DFT results

1. BiC$_{2}$Zr$_{3}$ (space group P6$_{3}$/mmc): r2SCAN absorption of a small sphere in water (400 to 700 nm) 18 μm²/μm³, absorption of a small sphere in water (700 to 1350 nm) 5.3 μm²/μm³
2. Ti5IrZn4 (space group P4/mmm): r2SCAN volume 15 Å³ per atom
3. PtSc$_{2}$Si (space group Amm2): r2SCAN unscreened plasma energy of free electrons 3.63 eV, least unscreened plasma energy over polarisations 1.60 eV, lowest plasmon 14.54 eV, plasmonic quality −ε1/ε2 at 633 nm 0.02, sunlight absorbed by an opaque piece 44 %, daylight through a 10 nm film 25 %
4. Ta5NiRu6 (space group Immm): r2SCAN reflectance (450 nm) 58 %, reflectance (550 nm) 55 %, reflectance (633 nm) 56 %, reflectance (650 nm) 57 %
5. Sc4BBr3Cl2 (space group C2/m): r2SCAN permittivity at 633 nm (ε1) 4.8, permittivity at 633 nm (ε2) 7.1
6. AgMg$_{3}$Pd$_{12}$ (space group P4/mmm): r2SCAN unscreened plasma energy of free electrons 5.33 eV, least unscreened plasma energy over polarisations 5.23 eV, plasmonic quality −ε1/ε2 at 633 nm 0.54, sunlight absorbed by an opaque piece 31 %, daylight through a 10 nm film 27 %, width of hyperbolic range 0.00 eV
7. IrNb$_{6}$Sb (space group Pm-3): r2SCAN colour CIELAB (L*) 84, colour CIELAB (a*) 2, colour CIELAB (b*) 1, colour CIELAB (C*) 2
8. Si$_{3}$V$_{12}$W (space group Pmmm): r2SCAN theoretical band gap 0.0 eV
9. HgO$_{6}$PbTe (space group P-31c): r2SCAN field gradient Vzz (Pb) 22.3 ×10²¹ V/m², field gradient's asymmetry (Pb) 0.00, field gradient Vzz (Te) 3.94 ×10²¹ V/m², field gradient's asymmetry (Te) 0.00, field gradient Vzz (O) -12.1 ×10²¹ V/m², field gradient's asymmetry (O) 0.65
10. ordered Ba$_{0.5}$Ca$_{0.5}$RhGe (space group P4mm): r²SCAN+rVV10 mean Bader charge (Ba) 1.06 e, mean Bader charge (Ca) 1.28 e, mean Bader charge (Rh) -0.65 e, mean Bader charge (Ge) -0.52 e
11. scottyite (BaCu$_{2}$O$_{7}$Si$_{2}$): r²SCAN+U mean Bader charge (Ba) 1.69 e, mean Bader charge (Cu) 1.21 e, mean Bader charge (Si) 3.31 e, mean Bader charge (O) -1.53 e
12. Cu$_{4}$FePd$_{7}$ (space group P-3m1): r2SCAN plasma frequency 2.87 eV, rms Fermi velocity 2.97 ×10⁵ m/s, resistivity times mean free path 20.7 ×10⁻¹⁶ Ω m², lowest plasma frequency 2.36 eV, highest plasma frequency 3.09 eV, resistivity times mean free path along best axis 18.2 ×10⁻¹⁶ Ω m²